At the PBEsol+U level, the (100) surface of BaO6SnSrTi (No. 82) (film thickness 11.3 Å) (remark: doubtful: it includes the strain energy of another functional's geometry) shows a surface energy of 1.3 J/m². At the LDA level, the (110) surface of zinc-blende GaN (F-43m) (7.9 Å film) (remark: doubtful: it includes the strain energy of another functional's geometry) shows a surface energy of 2.1 J/m². At the LDA level, the (110) surface of NNbO (No. 109) (film thickness 7.0 Å) (remark: doubtful: it includes the strain energy of another functional's geometry) shows a surface energy of 1.7 J/m². According to PET-MAD-S 1.6 (machine-learned potential), the (0001) surface of beta-Ge3N4 (P63/m) (6.2 Å film) has a surface energy of 2.2 J/m².